Fe (110)/ML PtSe2
functional: r²SCAN+rVV10
unrelaxed work of separation W_sep: 1.822 J/m^2
monolayer–substrate separation: 2.16 Å
contact work function: 4.908 eV
sheet-induced vacuum level shift: 0.112 eV

crystalline Ti3TaN4/amorphous HfSiO4, with 4.5 interfacial O atoms per nm²
functional: r²SCAN with HSE06 band edges
remark: a learned potential made the glass; doubtful
p-SBH: 3.24 eV